DFT results

Crystal	Space group	Method	Result
InGa3Al2N6	Cm	PBE	calculated VBM–CBM gap 1.67 eV
monoclinic C5 Ge3 Si5 Sn3	Pm	MACE-MPA-0 (machine-learned potential)	isotropic shear modulus μ (Hill approximation) 39.37 GPa; polycrystalline Young's modulus (Hill) 105.0 GPa; ν_VRH 0.333; empirically estimated Vickers hardness 5.945 GPa